DD-PBE0 on HSE06 geometries predicts that Ge on Al's site next to Si on Al's site in α-Al2O3 (R-3c) (charge +1, spin 1/2, about C1 symmetry, nucleus: Ge with 5 O at 1.87 to 2.14 Å, part of the defect and with the most spin) (remark: this charge is never the stable one) has a CQ(⁷³Ge) of -19.5 MHz and a net spin within the atom's Voronoi cell of 0.404 electrons.
PBEsol on HSE06 geometries predicts that a Fe dopant on a Ge site in rutile GeO2 (P42/mnm) (charge +1, spin 3/2, about D2h symmetry, nucleus: Ge with 6 O at 1.87 to 1.97 Å, 3.47 Å from the atom with the most spin, mean of 4 alike) (remark: not a gapped ground state in this method; the sign means little, as η is near 1) has a CQ(⁷³Ge) of -17.5 MHz.
HSE06 gives Ge on a lattice site complexed with O on a lattice site in diamond (C) (charge +1, spin 1/2, about Cs symmetry, nucleus: Ge with 1 O at 1.77 Å and 3 C at 1.77 to 1.78 Å, part of the defect, 2.73 Å from the atom with the most spin) a CQ(⁷³Ge) of -155 MHz, an asymmetry parameter η of 0.05, a net spin within the atom's Voronoi cell of 0.009 electrons, a p contribution to the site's PAW-sphere spin magnetisation of 0.001 electrons and a d-orbital spin population in the atom's PAW sphere of 0.002 electrons.
r2SCAN on HSE06 geometries gives a Ge dopant on a Zr site complexed with a Si dopant on a Zr site in monoclinic ZrO2 (P21/c) (charge -1, spin 1/2, about C1 symmetry, nucleus: Ge with 3 O at 1.82 to 1.87 Å, part of the defect and with the most spin) (remark: this charge is never the stable one) a CQ(⁷³Ge) of 34.3 MHz and a net spin within the atom's Voronoi cell of 0.470 electrons.
PBEsol on HSE06 geometries gives a Ge dopant on a Si site complexed with an interstitial Cu atom in quartz (SiO2) (P3221) (charge +2, spin 1/2, about C1 symmetry, nucleus: Ge with 4 O at 1.68 to 1.81 Å, part of the defect, 2.84 Å from the atom with the most spin) a CQ(⁷³Ge) of -47.0 MHz and a net spin within the atom's Voronoi cell of 0.000 electrons.
DD-PBE0 on HSE06 geometries predicts that a Ge dopant on an Y site complexed with an interstitial H atom in C-type Y2O3 (charge +1, spin 1/2, on the Y site with 6 O at a mean 2.28 Å, about C1 symmetry, nucleus: Ge with 3 O at 1.81 to 1.85 Å, part of the defect and with the most spin) (remark: this charge is never the stable one) has a CQ(⁷³Ge) of -21.3 MHz and a net spin within the atom's Voronoi cell of 0.347 electrons.